DFT results

rev-vdW-DF2 predicts that Cp adsorbed on Ir(111) has a q_ads (Bader) of -0.08 e, a ΔΦ upon adsorption (1 adsorbate per 1.03 nm²) of -1.07 eV and a maximum harmonic vibrational wavenumber of the adsorbate of 3101 1/cm.
r2SCAN+rVV10 predicts that NH2 on a-HfO2 with 6.7 F per nm² (coverage 0.84 per nm², intact) (remark: one small patch, and a learned potential made the glass; the surface is metastable, as it has a lower form; a bond of the surface opens) has an adsorbate net charge from Bader analysis of 0.09 e, a shift in the local vacuum level above the surface upon adsorption of -0.65 eV and an unsigned net spin moment of the adsorbate by Hirshfeld population analysis of 0.94 Bohr magnetons.